DFT results

compound; system; theory; remark; result
amorphous Ga-Zn oxide (Ga:Zn = 1:5); Zn atom (bonded to 4 O at 1.90 to 2.07 Å) (the lower in coupling of 2 such), defect-free, quenched sample 5; LAK on r²SCAN geometries; "such values missed their lab check; a learned potential made the glass"; quadrupole coupling C_Q of ⁶⁷Zn 22.9 MHz
amorphous Ga-Zn oxide (Ga:Zn = 1:2); "Zn atom (bonded to 4 O; 3.21 Å from the defect) at an O vacancy holding one H (charge -1; as H on metal; the missing O was bonded to 4 Zn; nearest metals Zn at 1.8 Å, Zn at 1.8 Å, Zn at 2.0 Å, Zn at 2.2 Å and Ga at 3.1 Å)"; r²SCAN; "such values missed their lab check; a learned potential made the glass; it may ionize in a larger cell; metals trap two of the electrons, and in HSE06 such forms are almost never as stable as charge +1"; "quadrupole coupling C_Q of ⁶⁷Zn 30.1 MHz; field-gradient asymmetry η 0.37"
amorphous In-Zn oxide (In:Zn = 1:5); "Zn atom (bonded to 4 O; 2.58 Å from the defect) at interstitial H (charge +1; as a hydroxyl; nearest metals Zn at 2.2 Å, Zn at 2.3 Å, Zn at 2.4 Å, Zn at 2.5 Å and Zn at 2.6 Å)"; LAK on r²SCAN geometries; "such values missed their lab check; a learned potential made the glass"; quadrupole coupling C_Q of ⁶⁷Zn 12.9 MHz